Simulation summary

D019 InTi$_3$, -0.5% axial strain in the [1$\bar{1}$00] direction by DFT (PBEsol) => density of electronic states g(E) within roughly 0.2 eV on either side of the Fermi level 0.993 states/eV per atom, E(ε) − E(0) 0.307 meV atom⁻¹, longitudinal stress in uniaxial tension (+) or compression (−) -0.652 GPa